bare cubic TaN(100), distorted, Ga atom (bonded to 3 C, and to N of the surface) of intact adsorbed GaMe3, coverage 0.65 per nm²
functional: RPBE ΔSCF on r²SCAN+rVV10 geometries
remark: its lab check passed, but had no case like this; the thin slab distorts; the surface is metastable, as it has a lower form; the slab is probably too thin, so it may be 0.4 eV off; its calibration, in a metal, may not carry over
core-level Ga 2p3/2 binding energy (from the Fermi level, calibrated to one measured line): 1117.57 eV

bare TiO2 anatase (101) surface, Ga atom (bonded to 3 C, and to O of the surface) of intact adsorbed GaMe3, adsorbed at a surface density of 0.86 × 10¹⁴ per cm²
functional: r²SCAN ΔSCF on r²SCAN+rVV10 geometries
remark: its lab check passed, but had no case like this; its calibration, in a metal, may not carry over
core-level Ga 2p3/2 binding energy (from the vacuum level of the adsorbate-free surface, calibrated to one measured line): 1121.36 eV

β-Ga2O3 (010) surface without adsorbates, surface Ga atom (bonded to 3 O, and to As of the adsorbate; level with the adsorbate-free surface's top heavy atom; one of 2 alike) beside reacted AsH3 (split into AsH2 (on Ga) and H (on O)), adsorbed at a surface density of 0.73 × 10¹⁴ per cm²
functional: HSE06 ΔSCF on r²SCAN+rVV10 geometries
remark: its lab check passed, but had no case like this; the surface is metastable, as it has a lower form; its calibration, in a metal, may not carry over; other products may be lower
core-level Ga 2p3/2 binding energy (from the vacuum level of the adsorbate-free surface, calibrated to one measured line): 1122.92 eV

Si(100)-2×1 surface saturated with H–Si–Si–NH2 dimers, all oriented the same way within a row, Ga atom (bonded to 3 C, and to N of the surface) of intact adsorbed GaMe3, adsorbed at a surface density of 0.85 × 10¹⁴ per cm²
functional: HSE06 ΔSCF on r²SCAN+rVV10 geometries
remark: its lab check passed, but had no case like this; its calibration, in a metal, may not carry over
core-level Ga 2p3/2 binding energy (from the vacuum level of the adsorbate-free surface, calibrated to one measured line): 1120.23 eV